{"formula": "BN", "sg": "F-43m", "case": "Cu on B's site, charge +1, spin 3/2, about Td symmetry, nucleus: N with 4 B at 1.55 to 1.57 Å, 3.97 Å from the atom with the most spin, mean of 12 alike", "xc": "r²SCAN on HSE06 geometries", "¹⁴N NQCC [MHz]": 0.22, "∫(ρ↑ − ρ↓) dV over the atom's Voronoi cell [electrons]": 0.038}
{"formula": "wurtzite AlN", "sg": "P63mc", "case": "Zr on Al's site next to interstitial H, charge -1, spin 1/2, about Cs symmetry, nucleus: N with 4 Al at 1.83 to 1.92 Å, 3.63 Å from the atom with the most spin", "xc": "r²SCAN on HSE06 geometries", "¹⁴N NQCC [MHz]": -0.82, "∫(ρ↑ − ρ↓) dV over the atom's Voronoi cell [electrons]": 0.024}